Calculated properties

Calculations on an ultrathin sheet of Br4MnPb (P2/m) (1 layer thick) with SevenNet-0+D3(BJ) (machine-learned potential) yield a cleavage energy Ecl of 0.2 J/m2. Calculations on the point defect Sn_Ta in Mg2N3Ta (C2/m) (1 out of 6) with DFT (LDA) (remark: doubtful: it includes the strain energy of another functional's geometry) yield an energy of substitution of 6.0 eV. With DFT-r2SCAN, we obtain for the (110) facet of Au5ScY4 (P4/mmm) (7.4-Å-thick slab) a workfunction of 3.4 eV. With SevenNet-l3i5 (machine-learned potential), we obtain for Pb4Se2SnTe3 (C2/m) (remark: without LO-TO splitting) an ω_max(Γ) of 135 1/cm. Calculations on a neutral H interstitial in ScAlN2 (P2/m) (24-atom cell, from the pure elements) with DFT (LDA) (remark: doubtful: it includes the strain energy of another functional's geometry) yield a formation energy of 1.5 eV. With DD-r2SCANH, we obtain for Sb substituting for Te in Ca4BiTe2Br (I4/mmm) (1 in 10) (remark: doubtful: the k-mesh, or the interpolation on it, may be too coarse) a computed largest gap near EF of 1.535 eV, a total spin moment per cell of 1 μ_B and a largest local spin magnetic moment μ_spin of 0.142 μ_B. In the lab, undoped CuGaSe2 (chalcopyrite, I-42d) shows a band gap of 1.68 eV. Calculations on Hf substituting for Cu in chalcopyrite CuGaSe2 (I-42d) (1 in 8) with DD-RSH-CAM (remark: doubtful: the moment doesn't fit the electron count, so bands are partly filled on this k-mesh) yield a computed largest gap near EF of 1.307 eV, a computed ε(lowest unoccupied) − ε(highest occupied) of 0.000 eV, a total spin moment per cell of 0.750 μ_B and a largest local spin magnetic moment μ_spin of 0.361 μ_B. With PBEsol+DMFT, we obtain for Fe6Ga2Al (C2/m) a max. long-lived d moment (PM state) of 1.725 μ_B, a maximum equal-time d-shell moment of 2.312 μ_B and a quasi-particle mass in units of the bare band mass of 4.206. Calculations on a slab cut parallel to the (100) plane of CoFe2Ni2Pd (~11 Å thick, indexed on the ordered crystal's axes, outermost Ni replaced by Au) with HSE12s yield a computed VBM–CBM gap of 0.0 eV. Calculations on a neutral Cd vacancy (next to 3 S and 1 Se) in Cd3Hg3S4Se2 (P3m1) (36-atom cell) with r2SCANh (remark: doubtful: a hybrid seldom loses a moment, so this one has probably kept a false state from its start) yield a computed largest gap near EF of 0.426 eV, a computed ε(lowest unoccupied) − ε(highest occupied) of 0.000 eV, a total spin moment per cell of 0.000 μ_B and a largest local spin magnetic moment μ_spin of 0.108 μ_B. Calculations on the (001) facet of GeVZr (I4/mmm) (14.4-Å-thick slab) with PET-MAD-S 1.6 (machine-learned potential) yield a γ_surf of 1.7 J/m2. With DFT-HSE06, we obtain for As3Rh4SbZr4 (P-43m) a cell volume per atom of 19 Å^3/atom.